GaN (gallium nitride), gallium-site chromium, charge 0, spin 3/2, about C1 symmetry, nucleus: Ga with 4 N at 1.94 to 1.96 Å, 3.21 Å from the atom with the most spin / PBEsol on HSE06 geometries (remark: the isotropic part lacks core polarization) / Fermi contact term for ⁶⁹Ga: 26.1 MHz / ⁶⁹Ga anisotropic hyperfine parameter b (A∥ = a + 2b): 1.01 MHz
amorphous SiO2 with 4.1 Si-CH3 per nm², C atom (in C7H6O; bonded to H, O and C, and to C of the surface) of reacted benzaldehyde (turned into C8H9O (with CH3 from the slab, on Si)), coverage 0.69 per nm² / PBEsol ΔSCF on r²SCAN+rVV10 geometries (remark: its lab check passed, but had no case like this; one small patch, and a learned potential made the glass; other products may be lower) / binding energy E_b of the carbon 1s level with respect to the vacuum level of the surface without adsorbates (calibrated to one measured line): 291.14 eV
bare Pt(111) slab, O atom (in C9H9O3Ru; bonded to C; O-C 1.17 Å; one of 2 alike) of the adsorbed product of the step Ru(dmbd)(CO)3 → C9H9O3Ru* + H* (Ru(dmbd)(CO)3 dissociates at a C-H bond of one of the diene's methyls; dmbd = 2,3-dimethylbutadiene), 0.94 nm⁻² coverage / r²SCAN on r²SCAN+rVV10 geometries (remark: the program warned about the relaxation's electronic state; the product may have lower forms) / atoms-in-molecules (AIM) charge on O in the ground state: -1.14 e / Bader charge on core-ionised O, counting the hole's positive charge: -0.74 e / increase in the adsorbate's Bader electron population with the core hole (an overestimate of the charge transfer): 0.84 / spread of initial-state O 1s binding-energy shifts over like sites (maximum minus minimum): 0.10 eV
vacuum-separated HfO2 (-111) slab containing 5 cation layers and constructed from the monoclinic structure (space group P21/c), surface loading of 4 H2O for every 44 Å² of each face / r²SCAN on r²SCAN+rVV10 geometries (remark: the same calculation in r2SCAN+rVV10 missed its lab check) / specific surface energy (mean of both faces, relative to the crystal and free H2O at 0 K): -0.42 J/m2 / integral adsorption energy per H2O, starting from the uncovered film (negative for exothermic uptake): -1.147 eV
diamond (carbon), indium on a lattice site, charge state +1, 2 unpaired electrons, free-carrier scattering neglected / r²SCAN + T-matrix and Boltzmann transport (remark: this method missed its lab check on dopants that give free carriers; leaves out scattering by the defect's spin or reorientation; rough, as its spin state depends on the k-points) / lattice heat conductivity for 1 × 10¹⁷ defects per cubic centimetre at 300 K: 2300 W m-1 K-1 / 300 K lattice thermal conductivity at a defect density of 1E18 cm-3: 2050 W m-1 K-1 / lattice thermal conductivity (LTC) with 1 × 10^19 defects/cm^3 at T = 300 K: 1210 W m-1 K-1 / lattice contribution to the thermal conductivity at 300 K with 1 × 10²⁰ defects per cm³: 355 W m-1 K-1
bare Ir(111) slab, C atom (bonded to 3 H and N; one of 6 alike) of intact adsorbed HfCp(NMe2)3, 0.98 nm⁻² coverage / r²SCAN ΔSCF on r²SCAN+rVV10 geometries (remark: its lab check passed, but had no case like this) / C 1s core-level binding energy relative to E_F (calibrated against one experimental peak): 285.30 eV
insertion TiBr4(g) + SiCl2(g) → Ti(SiBrCl2)Br3(g) / ωB97X-D3(BJ) / reaction entropy change ΔS at 298 K and a pressure of 1 bar: -159.8 J/(mol K) / zero-point vibrational energy contribution to the heat of reaction: 5.1 kJ/mol
amorphous InGaZnO4 (cooled at 3 K/ps), In atom (bonded to 5 O; to 6 O without the defect; 2.58 Å from the defect) at an O vacancy holding one H (charge +1; as H on metal; the missing O was bonded to 2 In, 1 Ga and 1 Zn; nearest metals Ga at 1.6 Å, Zn at 2.0 Å, In at 2.2 Å, In at 2.6 Å and Zn at 3.3 Å) / HSE06 on r²SCAN geometries (remark: such values missed their lab check, which had only other elements; a learned potential made the glass) / QCC C_Q for In-115: -279 MHz
fluorine substituting for oxygen in amorphous Ga2O3, in place of an O atom that was bonded to four Ga atoms at 1.86, 1.94, 2.05 and 2.08 Å / HISS (remark: a learned potential made the glass; not checked against measurements; one site in one model; the ion has left its site, so it's more like an interstitial near a neutral vacancy; a lower form of another sort isn't counted) / (+/-) transition level below the conduction band: 0.20 eV
freestanding (100)-oriented film of rocksalt MgO (Fm-3m, 5 cation layers thick), before adsorption / r²SCAN on r²SCAN+rVV10 geometries (remark: not checked against measurements) / specific surface energy (mean of both faces): 1.10 J/m2 / energy relative to the bulk rock salt (Fm-3m) phase: 240.0 meV per cation / magnitude of the vacuum-level step across the film: 0.00 eV
InP (indium phosphide), indium-site potassium / DD-RSH-CAM / nearest-neighbor K-P distance (charge state 0): 2.93 angstrom / magnitude of the K displacement from its lattice site for defect charge 0: 1.29 angstrom / nearest-neighbor K-P distance (charge state -1): 2.79 angstrom / magnitude of the K displacement from its lattice site for defect charge -1: 1.06 angstrom / nearest-neighbor K-P distance (charge state -2): 2.83 angstrom / magnitude of the K displacement from its lattice site for defect charge -2: 1.05 angstrom
initially bare Al(100), after adsorbing 6.3 Cl per nm², reaction 1/2 Cl2(g) → Cl(surface), 1.27 nm² cell / RPBE//r²SCAN+rVV10 (remark: r2SCAN+rVV10 missed its lab check; a rebuilt layer, which a real surface needn't reach) / mean differential reaction energy over the range from zero to this coverage: -1.98 eV / mean differential reaction energy over the coverage step from 3.1 per nm² to this coverage: -1.99 eV
AlAs (aluminum arsenide), aluminum-site tantalum, neutral charge state, spin moment 2 μ_B, defect density 1×10²⁰ cm⁻³ / HSE06 (partly with r²SCAN force constants) + T-matrix and Boltzmann transport (remark: the same calculation in r2SCAN missed its lab check; leaves out scattering by the defect's spin or reorientation) / decrease in the lattice contribution to the thermal conductivity at 300 K: 70 % / extra thermal resistivity at T = 300 K: 23 m K/kW
amorphous Ga-Zn oxide (Ga:Zn = 2:1), O atom (bonded to 2 Ga and 1 Zn; 3.01 Å from the defect) at an O vacancy holding one H (charge -1; as H on metal; the missing O was bonded to 3 Ga; nearest metals Ga at 1.4 Å, Ga at 1.6 Å, Ga at 2.2 Å, Ga at 3.4 Å and Zn at 3.4 Å) / LAK on r²SCAN geometries (remark: such values missed their lab check; a learned potential made the glass; metals trap two of the electrons, and in HSE06 such forms are almost never as stable as charge +1) / C_Q(¹⁷O): 5.42 MHz
B–O bond breaking by OH⁻(aq) in the B(OH)2-OSi(OH)3 cluster model of borosilicate glass, plus 3 explicit H2O, etchant conc. 1 M, proceeding associatively / ωB97M-V/SMD//B3LYP-D4 (remark: this method missed its lab check; the change with temperature is unreliable) / overall free-energy barrier ΔG‡ (80 °C, largest climb from the reactants or any earlier minimum): 44.7 kJ/mol / log10 of the reaction rate per bond in 1/s from the Eyring equation at 80 °C with 1 M etchant: 6.3
defect complex of Al_Zn and H near the interface of amorphous Al2O3 on amorphous InGaZn4O7, 0.1 Å from interface 1 on the amorphous InGaZn4O7 side / hybrid DFT (HSE06) (remark: one site in one model; the passivant doesn't stay bonded at the defect; its depth differs with its charge; not checked against measurements) / binding energy E_b referenced to an isolated H atom, positive for a bound state, for the Fermi level at the valence band maximum of amorphous InGaZn4O7: 5.05 eV / energy released on binding a free H atom, with the Fermi level at mid-gap of amorphous InGaZn4O7: 3.81 eV / binding energy with respect to atomic H (positive = exothermic binding) at E_F = E_C of amorphous InGaZn4O7: 2.57 eV